Simulation summary

Compound  Symmetry  Method  Volume [A^3/atom]
Mg₂Pd₃Sb  P-3m1  hybrid DFT (HSE06)  16.6